Calculated properties

We ran DFT (r2SCAN) on CrRh₆In₅ (Cmmm) and found that its compression modulus is 172 GPa. When europium dibromide (P4/n) is calculated with r2SCAN+rVV10, the enthalpy of formation is -2.3 eV atom⁻¹. In the lab, it shows a formation enthalpy of -745 kJ/mol (tetragonal). We ran r2SCAN+rVV10 on TlPaOBr4 (C2/m) and found that its volume is 30 A^3/atom. When La₆PdCl₁₁ (C2/m) is calculated with r2SCAN+rVV10, the magnetization is 0.023 T. We ran DFT (r2SCAN) on Y₂(CN₂)NI (Cmmm) and found that its enthalpy of formation is -1.4 eV atom⁻¹. When ordered LiTe₀.₅S₁.₅ (P2₁/c) is calculated with DFT (r2SCAN), the volume is 21 A^3/atom. We ran r2SCAN+U on neodymium copper oxide (Cmce) and found that its enthalpy of formation is -2.9 eV atom⁻¹. We ran r2SCAN+U on Sr₆InCr(BO₃)₆ (R3̄) and found that its me* (∥ ab) is 9.6 m_0 and its electron effective mass me* along the c direction is 18 m_0. We ran r2SCAN+rVV10 on Na3LaHo2Te6 (C2/m) and found that its enthalpy of formation is -1.6 eV atom⁻¹. When Pd₂PtAl (Fmmm) is calculated with DFT (r2SCAN), the C44 is 70.7 GPa, the C55 is 62.6 GPa and the C66 is 92.5 GPa. We ran DFT (r2SCAN) on TiVMo₃ (Cmcm) and found that its optical dielectric constant (real part, 633 nm) is -4.5 and its imaginary relative permittivity (2nk) at 633 nm is 31. We ran r2SCAN+rVV10 on BaLaAsO (Pmc2₁) and found that its a-axis electron effective mass is 0.31 m_0, its electron effective mass me* along the c direction is 0.34 m_0 and its electron effective mass along b is 0.70 m_0.